First-principles data

crystal	space group	case	theory	remark	result
clean Ru(0001)	-	reaction [C5H7O2]* + Ru(PhEt)(Et-chd) → [C5H7O2]Ru(PhEt)* + Et-chd (Ru(PhEt)(Et-chd) = (1-ethyl-1,4-cyclohexadiene)(ethylbenzene)ruthenium) at a full inhibitor layer of acetylacetone (enol) (bound by Hacac → C5H7O2* + ½ H2; 2.5 per nm²), less one molecule per cell,, A = 1.57 nm² per cell	rev-vdW-DF2//r²SCAN+rVV10	not checked against measurements; from a constrained structure, not a true saddle; the constraint may raise the top; the true top may be higher	saddle-point energy relative to the isolated reactants 1.49 eV; activation barrier relative to the adsorbed state 2.51 eV
wurtzite GaN	P63mc	interstitial B, charge +3	DFT-PBEsol	from a small supercell, whose images affect the defect strongly; rough, as an atom is too loosely held to be harmonic; the force constants are rough	radial force constant k$_r$ between B and each of its 3 nearest N neighbours 12.4 eV/Å²; radial force constant k$_r$ between B and each of its 3 nearest Ga neighbours 7.1 eV/Å²
gaseous TeMe(SMe)⁺	-	doublet, cation of: (methanethiolato)(methyl)tellurium	ωB97X-D3(BJ)	-	zero-point energy 2.082 eV
ZrCl$_4$/amorphous SiO$_2$ adsorption system, dried surface with strained, exposed silicon and 1.4 free OH per nm²	-	molecularly adsorbed at 0.69 per nm²	rev-vdW-DF2//r²SCAN+rVV10	the same calculation in r2SCAN+rVV10 missed its lab check; one small patch, and a learned potential made the glass; the surface is metastable, as it has a lower form; at best metastable, as a reacted form is lower in r2SCAN+rVV10	energy of adsorption, negative when adsorption is favorable -0.88 eV